| Formula | Space group | System | Method | Remark | Result |
|---|---|---|---|---|---|
| InGaZnO4 | P2/m, monoclinic | W_In-V_Ga associate, Ga and Zn arranged in rows, spin-1/2 defect of charge +1, on the In site surrounded by 6 O at 2.19 Å on average, symmetry close to C1 | DD-PBE0 on HSE06 geometries | not fully relaxed | combined contribution of all gallium atoms to the net spin magnetisation -0.01 electrons; combined contribution of all indium atoms to the net spin magnetisation 0.00 electrons; combined contribution of all oxygen atoms to the net spin magnetisation 0.99 electrons; combined contribution of all tungsten atoms to the net spin magnetisation 0.00 electrons; combined contribution of all zinc atoms to the net spin magnetisation 0.02 electrons |
| wurtzite GaN | P63mc | Na on Ga's site, charge -1, spin 1/2, about Cs symmetry | PBEsol on HSE06 geometries | - | combined contribution of all gallium atoms to the net spin magnetisation 0.00 electrons; combined contribution of all nitrogen atoms to the net spin magnetisation 0.98 electrons; combined contribution of all sodium atoms to the net spin magnetisation 0.02 electrons |